Within HISS, the Zr–vacancy complex (Zr_{Ga}–V_{O}) in monoclinic Ga2O3 (6 O around the Ga site (mean 2.00 Å) and 3 Ga around the O site (mean 1.87 Å), M = 1 μ_B for charge +2, 0 μ_B for charge +1, charge +2 in its metastable form) (remark: one charge is never the lowest (negative U); the pair isn't bound at some charges; such barriers missed their lab check, and real ones can be far lower) is found to have a classical e⁻ capture barrier (CCD curve crossing, q_initial = +2) of 0.41 eV and a Marcus-theory energy barrier to electron capture, initial charge +2 of 0.43 eV. Within HISS, a Cr atom occupying a Hf lattice site in ordered Hf0.5Zr0.5O2 (Pc, No. 7) (net magnetization 1 μB (q = +1), 2 μB (q = 0)) (remark: the host also self-traps holes; such barriers missed their lab check, and real ones can be far lower) is found to have a ΔEb for hole capture, q = 0 (classical, from potential energy curves along the configuration coordinate) of 0.00 eV and a Marcus barrier height for hole trapping at the defect with charge 0 of 0.00 eV. Within DFT-r2SCAN, interstitial B in α-quartz SiO2 (P3221, No. 154) (total magnetic moment 0 μB for q = -1 and 1 μB for q = -2, metastable configuration at q = -2) (remark: such barriers missed their lab check, and real ones can be far lower) is found to have a classical e⁻ capture barrier (CCD curve crossing, q_initial = -1) of 0.32 eV. Within DFT-r2SCAN, an Ir atom occupying an In lattice site in bixbyite In2O3 (Ia-3, No. 206) (6-coordinate In site, mean In–O bond length 2.18 Å, spin-only moments 3 μB (charge +3) and 2 μB (charge +2)) (remark: one charge would lose its carrier to a band; from an extrapolated curve; such barriers missed their lab check, and real ones can be far lower) is found to have a classical e⁻ capture barrier (CCD curve crossing, q_initial = +3) of 0.76 eV. The Al–vacancy complex (Al_{Hf}–V_{O}) in monoclinic HfO2 (P21/c, No. 14) (4-coordinate O site, mean O–Hf bond length 2.20 Å, spin-only moments 1 μB (charge 0) and 0 μB (charge -1), charge 0 in a higher-lying local minimum) was studied in DFT-r2SCAN (remark: such barriers missed their lab check, and real ones can be far lower), where its classical e⁻ capture barrier (CCD curve crossing, q_initial = 0) equals 0.02 eV and its Marcus-theory energy barrier to electron capture, initial charge 0 equals 0.02 eV. Within DD-r2SCAN, the B–N complex (B_{Ge}–N_{Ge}) in diamond-cubic Ge (Fd-3m, No. 227) (net magnetization 2 μB (q = -2), 1 μB (q = -3)) (remark: one charge is never the lowest (negative U); the spin is unsure; it has rearranged away from the named sites; the pair isn't bound at some charges; the carrier changes its orbital on the way; such barriers missed their lab check, and real ones can be far lower) is found to have a classical e⁻ capture barrier (CCD curve crossing, q_initial = -2) of 0.00 eV, a Marcus-theory energy barrier to electron capture, initial charge -2 of 0.00 eV and a Marcus barrier height for hole trapping at the defect with charge -3 of 0.42 eV. The Si–vacancy complex (Si_{Al}–V_{N}) in wurtzite AlN (net magnetization 1 μB (q = +1), 0 μB (q = 0)) was studied in HISS (remark: such barriers missed their lab check, and real ones can be far lower), where its classical e⁻ capture barrier (CCD curve crossing, q_initial = +1) equals 0.80 eV and its Marcus-theory energy barrier to electron capture, initial charge +1 equals 0.65 eV. Within DFT-HSE06, a Be atom occupying a Si lattice site in 3C-SiC (net magnetization 1 μB (q = -1), 0 μB (q = -2)) (remark: from an extrapolated curve; such barriers missed their lab check, and real ones can be far lower) is found to have a ΔEb for hole capture, q = -2 (classical, from potential energy curves along the configuration coordinate) of 0.44 eV.